{"formula": "monoclinic GeAsP", "sg": "C2, #5", "xc": "HSE", "high-frequency relative permittivity": 8.36, "refraction index": 2.89, "double refraction": 0.250, "below-bandgap Fresnel reflectance": 0.236, "electronic polarizability [Å³ per formula unit]": 12.9}